DFT results

- Sb at the (10-12)[1-210] symmetric tilt grain boundary of hcp Ru, Ru substitutional site, 1.9 Å off the boundary plane, 1 solute/0.69 nm²: r2SCAN (remark: this method missed its lab check) dopant or impurity segregation energy, bulk Ru substitutional site as zero (negative if trapped) -0.15 eV